Calculated properties

We ran PBEsol+DMFT on the Zr-Cr-Ag compound Zr2CrAg (space group P4/mmm) and found that its largest persistent d-electron local moment in the paramagnet is 0.552 μB, its largest equal-time local magnetic moment of any d shell is 2.002 μB and its ratio of the quasiparticle effective mass to the band mass is 1.243.
When CaOF (space group C2/m) is calculated with LDA (remark: doubtful), the direction-averaged hole mass mh (harmonic mean) is 8.030 m_e.
When the cesium niobium iodide Cs2NbI6 (space group Fm-3m) ((110) in-plane biaxial strain of +2.4%, no out-of-plane cell relaxation) is calculated with PET-OMAD-S (machine-learned potential), the ΔE vs. the undeformed cell is 3.394 meV/atom and the mean biaxial stress (tension positive) is 0.539 GPa.
When the yttrium aluminum silicide Y2Al3Si2 (space group C2/m) is calculated with LDA, the average DOS within approximately ±0.2 eV of the Fermi level is 0.302 states/eV per atom.
When In3GeBi (space group P21/m) is calculated with PBEsol (remark: doubtful), the average DOS within approximately ±0.2 eV of the Fermi level is 0.461 states/eV per atom.
We ran rVV10 on C5H4N2O3Te2 (space group P-1) and found that its cell length a is 6.350 Å, its cell length b is 8.196 Å, its D_calc is 3.051 g/cm3 and its average nearest-neighbor distance is 1.290 Å.
We ran PET-OMAD-S (machine-learned potential) on Y4Sb3Te (space group Pmm2) and found that its volume is 29.4 Å^3/atom.
When Pt3Ir2Al (space group Cmmm) is calculated with PBEsol, the average DOS within approximately ±0.4 eV of the Fermi level is 1.007 states/eV per atom, the Voigt–Reuss–Hill shear modulus is 103.3 GPa, the aggregate Young's modulus Y (VRH) is 276.2 GPa, the Poisson's ratio (Hill) is 0.337, the aggregate compressional wave velocity VP is 4.692 km s⁻¹ and the transverse acoustic velocity vT in polycrystalline form is 2.326 km s⁻¹.